First-principles data

HSE06 ΔSCF on r2SCAN geometries predicts that a Ga atom (neighbours O at 1.87, 1.91, 1.94 and 1.96 Å; H at 1.82 Å; nearest metal Zn at 3.11 Å; 1.82 Å from the defect) at interstitial H (charge -1; as H on metal; nearest metals Ga at 1.8 Å, In at 2.1 Å, Ga at 2.5 Å, Zn at 2.6 Å and Ga at 2.6 Å) in amorphous In-Ga-Zn-O (In:Ga:Zn = 1:3:2) (remark: not checked against measurements; a learned potential made the glass; usually not the lowest form at this charge; without the cell's charged background, about 0.2 eV higher per unit of positive charge) has a core-level Ga 2p binding-energy shift (relative to its element's mean in the defect-free film) of -0.62 eV. r2SCAN ΔSCF gives a Ga atom (with a share of the trapped electrons; neighbours O at 1.85, 1.93 and 1.94 Å; nearest metal Zn at 2.40 Å; 1.7 Å from the defect) at an O vacancy holding one H (charge -1; as H on metal; the missing O was bonded to 1 In, 1 Ga and 1 Zn; nearest metals Ga at 1.7 Å, Zn at 1.7 Å, In at 2.4 Å, Ga at 2.6 Å and In at 2.9 Å) in amorphous InGaZnO4 (remark: not checked against measurements; a learned potential made the glass; it may ionize in a larger cell; metals trap two of the electrons, and in HSE06 such forms are almost never as stable as charge +1; without the cell's charged background, about 0.2 eV higher per unit of positive charge) a core-level Ga 2p binding-energy shift (relative to its element's mean in the defect-free film) of -1.14 eV. LAK ΔSCF on r2SCAN geometries predicts that the nearest metal to an H on metal at an O vacancy holding one H (charge +1) in amorphous Ga-Zn oxide (Ga:Zn = 1:5) (remark: not checked against measurements; a learned potential made the glass; without the cell's charged background, about 0.2 eV higher per unit of positive charge; some sites include a lasting rearrangement of the glass) has a core-level Ga 2p binding-energy shift (relative to its element's mean in the defect-free film, mean over 10 sites where that is Ga) of 0.30 eV, a core-level Ga 2p binding-energy shift (relative to its element's mean in the defect-free film, lowest of 10 sites where that is Ga) of -0.52 eV, a core-level Ga 2p binding-energy shift (relative to its element's mean in the defect-free film, highest of 10 sites where that is Ga) of 0.66 eV, a core-level Zn 2p binding-energy shift (relative to its element's mean in the defect-free film, mean over 12 sites where that is Zn) of 0.31 eV, a core-level Zn 2p binding-energy shift (relative to its element's mean in the defect-free film, lowest of 12 sites where that is Zn) of -0.12 eV and a core-level Zn 2p binding-energy shift (relative to its element's mean in the defect-free film, highest of 12 sites where that is Zn) of 0.79 eV. LAK ΔSCF on r2SCAN geometries gives a Ga atom (with a share of the trapped electrons; neighbours O at 1.85, 1.90 and 1.91 Å; nearest metal Ga at 2.38 Å; 1.56 Å from the defect) at an O vacancy holding one H (charge -1; as H on metal; the missing O was bonded to 2 In and 2 Ga; nearest metals Ga at 1.6 Å, Ga at 1.7 Å, In at 2.5 Å, In at 2.9 Å and In at 3.5 Å) in amorphous In-Ga-Zn-O (In:Ga:Zn = 3:2:1) (remark: not checked against measurements; a learned potential made the glass; metals trap two of the electrons, and in HSE06 such forms are almost never as stable as charge +1; includes a lasting rearrangement of the glass; without the cell's charged background, about 0.2 eV higher per unit of positive charge) a core-level Ga 2p binding-energy shift (relative to its element's mean in the defect-free film) of -0.63 eV. PBEsol ΔSCF on HSE06 geometries predicts that a Ga atom (bonded to 3 O at 1.85 to 1.97 Å and 1 Zn at 2.48 Å; 1.4 Å from the defect's centre; 1.1 Å into the amorphous In3GaZn2O8 from the interface) at an O vacancy (charge 0; 0.5 Å into the amorphous In3GaZn2O8 from the interface) in a stack of amorphous HfO2/amorphous In3GaZn2O8 heterostructure (remark: atoms' shifts narrowly missed their lab check; one small model of the interface) has a core-level Ga 2p binding-energy shift (relative to the mean line inside the amorphous In3GaZn2O8 without the defect) of -0.21 eV, an initial-state part of the Ga 2p shift (relative to the mean line inside the amorphous In3GaZn2O8 without the defect) of 0.35 eV and a final-state (screening) part of the Ga 2p shift (relative to the mean line inside the amorphous In3GaZn2O8 without the defect) of -0.56 eV. r2SCAN ΔSCF predicts that a Ga atom (neighbours O at 1.97, 1.99, 2.00 and 2.00 Å; H at 1.57 Å; nearest metal Ga at 2.99 Å; 1.57 Å from the defect) at interstitial H (charge -1; as H on metal; nearest metals Ga at 1.6 Å, Ga at 2.7 Å, Ga at 2.9 Å, Zn at 3.2 Å and Zn at 3.4 Å) in amorphous In-Ga-Zn-O (In:Ga:Zn = 1:2:1) (remark: not checked against measurements; a learned potential made the glass; usually not the lowest form at this charge; without the cell's charged background, about 0.2 eV higher per unit of positive charge) has a core-level Ga 2p binding-energy shift (relative to its element's mean in the defect-free film) of -0.06 eV. HSE06 ΔSCF on r2SCAN geometries predicts that a Ga atom (with a share of the trapped electrons; neighbours O at 1.87, 1.95 and 1.96 Å; nearest metal In at 3.06 Å; 1.57 Å from the defect) at an O vacancy (charge 0; the missing O was bonded to 3 In and 1 Ga; nearest metals Ga at 1.6 Å, In at 2.1 Å, In at 2.3 Å, In at 2.6 Å and In at 3.2 Å) in amorphous indium gallium oxide with an atomic In:Ga ratio of 1:1 (remark: not checked against measurements; a learned potential made the glass) has a core-level Ga 2p binding-energy shift (relative to its element's mean in the defect-free film) of -0.85 eV. PBEsol ΔSCF on r2SCAN geometries gives the point defect Cd(Ga) in CuAu-I ordered In0.5Ga0.5As (P-4m2) (In and Ga in alternate (001) planes (the real alloy is mostly random), charge -1, atom: Ga with 4 As at 2.42 to 2.49 Å, 4.2 Å from the defect) (remark: such values missed their lab check, which had only other elements; one k-point can split like atoms by about 0.3 eV) a core-level Ga 2p binding-energy shift (relative to the perfect crystal) of -0.26 eV. LAK ΔSCF on r2SCAN geometries predicts that a Ga atom (with a share of the trapped electrons; neighbours O at 1.88, 1.99, 2.09 and 2.12 Å; nearest metal Ga at 2.52 Å; 2.5 Å from the defect) at interstitial H (charge -1; as a hydroxyl; nearest metals Ga at 2.4 Å, Ga at 2.5 Å, Ga at 2.6 Å, Ga at 2.8 Å and Zn at 3.0 Å) in amorphous Ga-Zn oxide (Ga:Zn = 2:1) (remark: not checked against measurements; a learned potential made the glass; metals trap two of the electrons; includes a lasting rearrangement of the glass; without the cell's charged background, about 0.2 eV higher per unit of positive charge) has a core-level Ga 2p binding-energy shift (relative to its element's mean in the defect-free film) of -0.27 eV. r2SCAN ΔSCF gives a Ga atom (neighbours O at 1.84, 1.86 and 1.89 Å; H at 1.52 Å; nearest metal In at 3.05 Å; 1.52 Å from the defect) at an O vacancy with one H 2.2 Å away (charge -1; as H on metal; the missing O was bonded to 2 In and 2 Ga; the metals nearest to the vacant site are In at 1.5 Å, Zn at 1.7 Å, In at 2.3 Å, Ga at 2.8 Å and Ga at 3.7 Å) in amorphous In-Ga-Zn-O (In:Ga:Zn = 4:2:3) (remark: not checked against measurements; a learned potential made the glass; metals trap two of the electrons, and in HSE06 such forms are almost never as stable as charge +1; without the cell's charged background, about 0.2 eV higher per unit of positive charge) a core-level Ga 2p binding-energy shift (relative to its element's mean in the defect-free film) of -0.08 eV. PBEsol ΔSCF on HSE06 geometries predicts that a Ga atom (bonded to 4 O at 1.82 to 1.89 Å; 3.7 Å from the defect's centre; 1.5 Å into the amorphous InGaZnO4 from the interface) at C on O's site with added F (charge +5; 4.4 Å into the amorphous InGaZnO4 from the interface) in a stack of simulation model 2 of a non-crystalline SiO2 layer over non-crystalline InGaZnO4 (remark: atoms' shifts narrowly missed their lab check; one small model of the interface; includes a wider rearrangement of the stack; an unsure alignment; atoms move off their sites) has a core-level Ga 2p binding-energy shift (relative to the mean line inside the amorphous InGaZnO4 without the defect) of 1.35 eV, an initial-state part of the Ga 2p shift (relative to the mean line inside the amorphous InGaZnO4 without the defect) of 1.30 eV and a final-state (screening) part of the Ga 2p shift (relative to the mean line inside the amorphous InGaZnO4 without the defect) of 0.05 eV. r2SCAN ΔSCF predicts that a Ga atom (neighbours O at 1.81, 1.82, 1.89 and 1.95 Å; nearest metal In at 3.16 Å; 2.56 Å from the defect) at interstitial H (charge +1; as a hydroxyl; nearest metals Ga at 2.4 Å, Ga at 2.5 Å, Ga at 2.6 Å, In at 2.8 Å and Ga at 2.8 Å) in amorphous In-Ga oxide (In:Ga = 1:5) (remark: not checked against measurements; a learned potential made the glass; without the cell's charged background, about 0.2 eV higher per unit of positive charge) has a core-level Ga 2p binding-energy shift (relative to its element's mean in the defect-free film) of 0.37 eV. r2SCAN ΔSCF gives a Ga atom (neighbours O at 1.90, 1.91, 1.97 and 2.08 Å; H at 1.59 Å; nearest metal Ga at 2.90 Å; 1.59 Å from the defect) at an O vacancy holding two H (charge +2; as one H on metal and a hydroxyl; the missing O was bonded to 2 Ga and 1 Zn; nearest metals Ga at 1.9 Å, Ga at 1.9 Å, Ga at 2.9 Å, Zn at 3.0 Å and Zn at 3.3 Å) in amorphous Ga-Zn oxide (Ga:Zn = 1:2) (remark: not checked against measurements; a learned potential made the glass; without the cell's charged background, about 0.2 eV higher per unit of positive charge) a core-level Ga 2p binding-energy shift (relative to its element's mean in the defect-free film) of 0.08 eV. r2SCAN ΔSCF predicts that a Ga atom (with a share of the trapped electrons; neighbours O at 1.85, 1.85 and 1.99 Å; nearest metal Ga at 2.41 Å; 1.76 Å from the defect) at an O vacancy with one H 2.2 Å away (charge -1; as H on metal; the missing O was bonded to 1 In and 2 Ga; the metals nearest to the vacant site are Ga at 1.0 Å, Ga at 1.8 Å, In at 2.7 Å, In at 3.0 Å and Zn at 3.4 Å) in amorphous In-Ga-Zn-O (In:Ga:Zn = 2:1:1) (remark: not checked against measurements; a learned potential made the glass; metals trap two of the electrons, and in HSE06 such forms are almost never as stable as charge +1; without the cell's charged background, about 0.2 eV higher per unit of positive charge) has a core-level Ga 2p binding-energy shift (relative to its element's mean in the defect-free film) of -0.55 eV. HSE06 ΔSCF on r2SCAN geometries gives the nearest metal to an H on metal at an O vacancy holding two H (charge +2) in amorphous In-Ga-Zn-O (In:Ga:Zn = 2:3:1) (remark: not checked against measurements; a learned potential made the glass; without the cell's charged background, about 0.2 eV higher per unit of positive charge; some sites include a lasting rearrangement of the glass) a core-level Ga 2p binding-energy shift (relative to its element's mean in the defect-free film, mean over 8 sites where that is Ga) of 0.20 eV, a core-level Ga 2p binding-energy shift (relative to its element's mean in the defect-free film, lowest of 8 sites where that is Ga) of -0.17 eV and a core-level Ga 2p binding-energy shift (relative to its element's mean in the defect-free film, highest of 8 sites where that is Ga) of 0.59 eV. r2SCAN ΔSCF predicts that a Ga atom (with a share of the trapped electrons; neighbours O at 1.86, 1.87 and 1.92 Å; nearest metal Ga at 2.63 Å; 1.62 Å from the defect) at an O vacancy (charge 0; the missing O was bonded to 2 Ga and 1 Zn; nearest metals Ga at 1.5 Å, Ga at 1.6 Å, Zn at 2.3 Å, Zn at 3.3 Å and Ga at 3.6 Å) in amorphous Ga-Zn oxide (Ga:Zn = 1:1) (remark: not checked against measurements; a learned potential made the glass) has a core-level Ga 2p binding-energy shift (relative to its element's mean in the defect-free film) of -0.34 eV. LAK ΔSCF on r2SCAN geometries gives a Ga atom (neighbours O at 1.83, 1.94 and 1.95 Å; H at 1.55 Å; nearest metal Ga at 3.09 Å; 1.55 Å from the defect) at interstitial H (charge -1; as H on metal; nearest metals Ga at 1.6 Å, Ga at 1.9 Å, Zn at 3.1 Å, In at 3.1 Å and Ga at 3.4 Å) in amorphous In-Ga-Zn oxide (In:Ga:Zn = 2:1:2) (remark: not checked against measurements; a learned potential made the glass; usually not the lowest form at this charge; includes a lasting rearrangement of the glass; without the cell's charged background, about 0.2 eV higher per unit of positive charge) a core-level Ga 2p binding-energy shift (relative to its element's mean in the defect-free film) of 0.13 eV. HSE06 ΔSCF on r2SCAN geometries predicts that a Ga atom (with a share of the trapped electrons; neighbours O at 1.83, 1.92 and 1.98 Å; nearest metal Ga at 2.47 Å; 1.69 Å from the defect) at an O vacancy (charge 0; the missing O was bonded to 2 Ga; nearest metals Ga at 1.6 Å, Ga at 1.7 Å, Ga at 2.6 Å, In at 3.3 Å and In at 3.5 Å) in amorphous indium gallium oxide with an atomic In:Ga ratio of 1:2 (remark: not checked against measurements; a learned potential made the glass) has a core-level Ga 2p binding-energy shift (relative to its element's mean in the defect-free film) of -0.20 eV. PBEsol ΔSCF on HSE06 geometries gives a Ga atom (bonded to 5 O at 1.84 to 2.08 Å; 2.5 Å from the defect's centre; 5.7 Å into the amorphous InGa3Zn2O8 from the other interface) at an O vacancy with added 2 H (charge +4; 6.2 Å into the amorphous InGa3Zn2O8 from the interface) in a stack of amorphous HfO2/amorphous InGa3Zn2O8 heterostructure (remark: atoms' shifts narrowly missed their lab check; one small model of the interface; includes a wider rearrangement of the stack; atoms move off their sites; the passivant doesn't stay bonded at the defect) a core-level Ga 2p binding-energy shift (relative to the same atom without the defect) of 0.46 eV, an initial-state part of the Ga 2p shift (relative to the same atom without the defect) of 0.46 eV and a final-state (screening) part of the Ga 2p shift (relative to the same atom without the defect) of 0.00 eV. HSE06 ΔSCF on r2SCAN geometries gives a Ga atom (neighbours O at 1.84, 1.85 and 1.85 Å; H at 1.54 Å; nearest metal Zn at 2.90 Å; 1.54 Å from the defect) at an O vacancy with one H 2.0 Å away (charge -1; as H on metal; the missing O was bonded to 1 In and 2 Ga; the metals nearest to the vacant site are Ga at 1.5 Å, In at 1.6 Å, Ga at 2.3 Å, Ga at 3.3 Å and Zn at 3.6 Å) in amorphous In-Ga-Zn-O (In:Ga:Zn = 1:4:1) (remark: not checked against measurements; a learned potential made the glass; metals trap two of the electrons, and in HSE06 such forms are almost never as stable as charge +1; without the cell's charged background, about 0.2 eV higher per unit of positive charge) a core-level Ga 2p binding-energy shift (relative to its element's mean in the defect-free film) of -0.37 eV. HSE06 ΔSCF gives a Ga atom (bonded to 3 N at 1.94 to 1.98 Å; 1.9 Å from the defect's centre; 4.0 Å into the Al0.25Ga0.75N from the interface at the N face (000-1) of Al0.25Ga0.75N) at an N vacancy (charge +1; 3.3 Å into the Al0.25Ga0.75N from the interface at the N face (000-1) of Al0.25Ga0.75N) in a stack of Si3N4/Al0.25Ga0.75N (polar faces) (remark: atoms' shifts narrowly missed their lab check; one small model of the interface) a core-level Ga 2p binding-energy shift (relative to the mean line inside the Al0.25Ga0.75N without the defect) of 0.52 eV. r2SCAN ΔSCF predicts that a Ga atom (neighbours O at 1.87, 1.93, 1.96 and 2.05 Å; H at 1.63 Å; nearest metal Ga at 2.88 Å; 1.63 Å from the defect) at an O vacancy with one H 2.1 Å away (charge -1; as H on metal; the missing O was bonded to 3 Ga; the metals nearest to the vacant site are Ga at 1.5 Å, Ga at 1.7 Å, Ga at 2.5 Å, Ga at 3.5 Å and Zn at 3.5 Å) in amorphous gallium zinc oxide with an atomic Ga:Zn ratio of 5:1 (remark: not checked against measurements; a learned potential made the glass; metals trap two of the electrons; without the cell's charged background, about 0.2 eV higher per unit of positive charge) has a core-level Ga 2p binding-energy shift (relative to its element's mean in the defect-free film) of -0.21 eV. r2SCAN ΔSCF gives a Ga atom (neighbours O at 1.83, 1.86 and 1.87 Å; H at 1.63 Å; nearest metal Ga at 3.09 Å; 1.63 Å from the defect) at interstitial H (charge -1; as H on metal; nearest metals Ga at 1.6 Å, Ga at 1.8 Å, Ga at 3.3 Å, Ga at 3.3 Å and Ga at 3.4 Å) in amorphous Ga2O3 (a-Ga2O3) (remark: not checked against measurements; a learned potential made the glass; usually not the lowest form at this charge; without the cell's charged background, about 0.2 eV higher per unit of positive charge) a core-level Ga 2p binding-energy shift (relative to its element's mean in the defect-free film) of 0.01 eV. r2SCAN ΔSCF on HSE06 geometries gives a Ga atom (bonded to 3 O at 1.93 to 2.13 Å; 1.5 Å from the defect's centre; 3.8 Å into the β-Ga2O3 from the interface) at an O vacancy (charge 0; 3.1 Å into the β-Ga2O3 from the interface) in a stack of amorphous Al2O3 on β-Ga2O3(-201) (remark: atoms' shifts narrowly missed their lab check; one small model of the interface; the glass has partly ordered) a core-level Ga 2p binding-energy shift (relative to the mean line inside the β-Ga2O3 without the defect) of -1.00 eV. PBEsol ΔSCF on HSE06 geometries predicts that a Ga atom (bonded to 3 N at 1.88 to 1.89 Å and 1 F at 2.19 Å; bonded to the added F; 0.9 Å into the GaN from the interface at the Ga face (0001) of GaN) at an N vacancy with added F (charge +2; 1.6 Å into the GaN from the interface at the Ga face (0001) of GaN) in a stack of pseudomorphic Al0.25Ga0.75N on GaN(0001) (remark: atoms' shifts narrowly missed their lab check; one small model of the interface; the alloy is an ordered stand-in) has a core-level Ga 2p binding-energy shift (relative to the mean line inside the GaN without the defect) of 1.47 eV, an initial-state part of the Ga 2p shift (relative to the mean line inside the GaN without the defect) of 1.44 eV and a final-state (screening) part of the Ga 2p shift (relative to the mean line inside the GaN without the defect) of 0.03 eV. HSE06 ΔSCF on r2SCAN geometries predicts that the Ga(Mg)–Al(Mg) center in magnesium oxide (MgO) (charge 0, atom: Ga with 6 O at 2.28 to 2.34 Å and 5 Mg at 2.93 to 2.95 Å, part of the defect) (remark: such values missed their lab check, which had only other elements) has a core-level Ga 2p binding-energy shift (relative to Ga on Mg's site at charge +1) of -2.39 eV. HSE06 ΔSCF predicts that a Ga atom (bonded to 3 O at 2.00 to 2.21 Å; 1.8 Å from the defect's centre; 0.9 Å into the amorphous Al2O3 from the interface) at an O vacancy (charge 0; 1.9 Å into the amorphous Al2O3 from the interface) in a stack of amorphous Al2O3/amorphous InGa3Zn2O8 heterostructure (remark: atoms' shifts narrowly missed their lab check; one small model of the interface) has a core-level Ga 2p binding-energy shift (relative to the same atom without the defect) of -0.93 eV. HSE06 ΔSCF gives a Ga atom (bonded to 3 N at 1.90 to 1.96 Å and 1 F at 1.99 Å; bonded to the added F; 0.9 Å into the Al0.25Ga0.75N from the interface at the metal face (0001) of Al0.25Ga0.75N) at a Ga dangling bond (backed by three N) with added F (charge 0; 0.2 Å into the Al0.25Ga0.75N from the interface at the metal face (0001) of Al0.25Ga0.75N) in a stack of SiO2/Al0.25Ga0.75N (polar faces) (remark: atoms' shifts narrowly missed their lab check; one small model of the interface) a core-level Ga 2p binding-energy shift (relative to the mean line inside the Al0.25Ga0.75N without the defect) of 0.69 eV. HSE06 ΔSCF on r2SCAN geometries gives a Ga atom (neighbours O at 1.85, 1.89 and 1.94 Å; H at 1.58 Å; nearest metal In at 3.22 Å; 1.58 Å from the defect) at an O vacancy holding one H (charge +1; as H on metal; the missing O was bonded to 1 In and 2 Ga; nearest metals Ga at 1.9 Å, Ga at 2.5 Å, In at 2.6 Å, In at 2.9 Å and Ga at 3.6 Å) in amorphous indium gallium oxide with an atomic In:Ga ratio of 2:1 (remark: not checked against measurements; a learned potential made the glass; without the cell's charged background, about 0.2 eV higher per unit of positive charge) a core-level Ga 2p binding-energy shift (relative to its element's mean in the defect-free film) of 0.12 eV. HSE06 ΔSCF gives a Ga atom (bonded to 4 O at 1.81 to 1.96 Å; 2.9 Å from the defect's centre; 0.1 Å into the amorphous InGaZn4O7 from the interface) at an O vacancy with added F (charge +1; 0.3 Å into the amorphous Al2O3 from the interface) in a stack of amorphous Al2O3/amorphous InGaZn4O7 heterostructure (remark: atoms' shifts narrowly missed their lab check; one small model of the interface) a core-level Ga 2p binding-energy shift (relative to the mean line inside the amorphous InGaZn4O7 without the defect) of 1.46 eV. HSE06 ΔSCF on r2SCAN geometries gives Ca on Al's site next to Ga on Al's site in alpha-Al2O3 (R-3c) (charge -1, atom: Ga with 6 O at 1.88 to 2.12 Å, part of the defect) (remark: such values missed their lab check, which had only other elements) a core-level Ga 2p binding-energy shift (relative to Ga on Al's site at charge 0) of -0.46 eV. r2SCAN ΔSCF on HSE06 geometries predicts that a Ga atom (bonded to 3 N at 1.99 to 2.05 Å; 1.8 Å from the defect's centre; 0.6 Å into the GaN from the interface at the Ga face (0001) of GaN) at an O vacancy (charge 0; 1.1 Å into the amorphous Al2O3 from the interface at the Ga face (0001) of GaN) in a stack of Al2O3/GaN(0001) (remark: atoms' shifts narrowly missed their lab check; one small model of the interface; the glass has partly ordered) has a core-level Ga 2p binding-energy shift (relative to the mean line inside the GaN without the defect) of -0.19 eV.